First-principles data

an O vacancy with added H near the interface of orthorhombic HfO2(100) on amorphous SiO2, 0.7 Å into the orthorhombic HfO2 from interface 1 / HSE06 (remark: one site in one model; the defect moves or rebonds away from this site; the passivant doesn't stay bonded at the defect; its depth differs with its charge; not checked against measurements) / binding energy (positive if bound) relative to interstitial H 6.1 Å into the orthorhombic HfO2 (Fermi level at the VBM of orthorhombic HfO2): 0.57 eV / binding energy (positive if bound) relative to interstitial H 6.1 Å into the orthorhombic HfO2 (Fermi level at mid-gap of orthorhombic HfO2): 0.57 eV